{"compound": "IrTl₂S₂Cl", "space_group": "#11", "method": "r²SCAN", "B0 [GPa]": 28}
{"compound": "Li2ZrSiO5", "space_group": "P4/nmm", "method": "r²SCAN", "B0 [GPa]": 127}
{"compound": "layered lithium cobalt dioxide", "method": "GGA-PBE", "B0 [GPa]": 147, "measured": "bulk modulus = 149 GPa"}
{"compound": "Rb5Nb4VO15", "space_group": "P1", "method": "r2SCAN+rVV10", "B0 [GPa]": 52}
{"compound": "OsReY", "space_group": "#156", "method": "r²SCAN", "B0 [GPa]": 218}
{"compound": "MgScGe", "space_group": "#62", "method": "r²SCAN", "B0 [GPa]": 76}
{"compound": "Y₂Rb₂NF₅", "space_group": "#123", "method": "r²SCAN", "B0 [GPa]": 67}
{"compound": "Ta₃YC₄", "space_group": "#123", "method": "r²SCAN", "B0 [GPa]": 274}